Pb7S6Se (No. 12), -1% uniaxial strain along [001]
functional: r2SCAN meta-GGA
mean electron effective mass: 0.17 m_e

AuAlTi2O6 (Pmm2), at 10 GPa
functional: LDA+U
remark: doubtful
mean electron effective mass: 1.50 m_e

PbSeO3, two-dimensional crystal, +3% biaxial strain in its plane
functional: DFT (PBEsol)
mean electron effective mass: 1.01 m_e

Pb4ICl7 (Pm)
functional: DFT-LDA
mean electron effective mass: 0.57 m_e

W3MoS4Se4 (No. 6), +0.75% uniaxial strain along [010]
functional: r2SCAN+rVV10
remark: doubtful
mean electron effective mass: 0.64 m_e

Ga3AlAs4 (No. 6), +1.5% shear strain between [001] and [100]
functional: DFT-LDA
mean electron effective mass: 0.06 m_e

SnGeSi6O16 (No. 5), -1% biaxial strain in the (010) plane
functional: DFT (PBEsol)
mean electron effective mass: 0.77 m_e

La4Zr3O12 (No. 148)
functional: DFT (PBE)
mean electron effective mass: 1.71 m_e

Hf2ZrTiO8 (No. 21)
functional: r2SCAN+D3(BJ)
mean electron effective mass: 0.95 m_e

BaSr2Zr3O9 (No. 123)
functional: r2SCAN meta-GGA
mean electron effective mass: 0.52 m_e

In2Ga2AlN5 (No. 44), +1% biaxial strain in the (001) plane
functional: DFT-LDA
mean electron effective mass: 0.12 m_e

InGaS2, sheet
functional: DFT (PBE)
mean electron effective mass: 0.22 m_e

6H-SiC, +3% uniaxial strain along [0001], other dimensions held
functional: r2SCAN+D3(BJ)
remark: doubtful: the k-points may have missed a band edge, or a crossing of bands
mean electron effective mass: 0.64 m_e
lab value: unstrained SiC (6H, P63mc): electron mass = 0.69 m_e

MgZn4O5 (No. 119), at 5 GPa
functional: r2SCAN meta-GGA
mean electron effective mass: 0.24 m_e

Ga3SeS2 (No. 12), +1.6% biaxial strain in the (010) plane, other dimensions held
functional: PBE+D3(BJ)
mean electron effective mass: 0.17 m_e

TiSi2O6 (No. 5), +2% biaxial strain in the (100) plane
functional: r2SCAN meta-GGA
remark: doubtful
mean electron effective mass: 5.41 m_e